Calculated properties

## LiI (Fm-3m)
HSEsol results
TO phonon at Γ: 143 cm⁻¹
experimental value: zone-centre TO phonon = 144 cm⁻¹ (NaCl structure)